DFT results

Formula & Space group & Method & Result \\
\hline
LiSrN & P4_2/mmc, No. 131 & HSE06 with spin–orbit coupling & undoped conductivity σ along lattice vector a divided by scattering time τ at 600 K 6.6e-05 ×10¹⁸ per Ω m s; undoped conductivity σ along lattice vector a divided by scattering time τ at 900 K 0.0051 ×10¹⁸ per Ω m s; ratio of c-axis electrical conductivity to relaxation time at 600 K without doping 0.00011 ×10¹⁸ per Ω m s; ratio of c-axis electrical conductivity to relaxation time at 900 K without doping 0.0082 ×10¹⁸ per Ω m s \\
ZnGaAlTe4 & I-4, No. 82 & r2SCAN+rVV10 and r2SCAN & C16 0.4 GPa \\